Computed values

| compound | symmetry | case | theory | remark | E$_{surf}$ [J m-2] |
|---|---|---|---|---|---|
| MnCo4 | R-3m | (11-20) surface | DFT-r2SCAN | - | 2.35 |
| lead scandium antimonate | #146 | (02$\bar{2}$1) slab | DFT-r2SCAN | - | 1.09 |
| Ru$_2$Te$_3$Se | #4 | (100) slab | DFT-r2SCAN | - | 0.90 |
| Y5Th3B20 | P1 | (1-11) surface | DFT-r2SCAN | - | 1.60 |
| Tl$_2$AlGe$_3$SiBO$_{12}$ | #82 | (100) slab | DFT-r2SCAN | - | 0.72 |
| ZnIn2Ga2As4Te | P1 | (100) surface | r²SCAN+rVV10 | - | 0.85 |
| Na2AlTaO5 | Cc | (110) surface | DFT-r2SCAN | - | 1.26 |
| BiIrSe$_2$ | #166 | (01$\bar{1}$2) slab | r²SCAN+rVV10 | - | 0.64 |
| half-Heusler LuNiBi | - | (111) slab, NSP calculation | DFT-r2SCAN | may be polar | 1.49 |
| ErZrRuIr | #216 | (211) slab | DFT-r2SCAN | - | 2.08 |
| TiW$_3$ | #71 | (103) slab | DFT-r2SCAN | - | 3.42 |
| antiperovskite Ba$_3$SnO | - | (100) slab | r²SCAN+rVV10 | - | 0.77 |